DFT results

intermetallic MgLa₂ [P4/mmm]
functional: DFT-HSE06
density of states within about 0.4 eV of the Fermi level: 0.999 states/eV per atom

Pt₃ZrS₅Te₃ [P3m1]
functional: rVV10
bulk modulus: 46 GPa